Simulation summary

According to vdW-DF2, Sn2GeBr6 in P-31m has a hole effective mass (harmonic mean over directions) of 0.790 mₑ, a VRH shear modulus G of 7.13 GPa, a Hill-averaged Young's modulus of 18.57 GPa, an elastic modulus C11 of 32.79 GPa, an elastic modulus C12 of 11.53 GPa and an elastic modulus C13 of 10.17 GPa.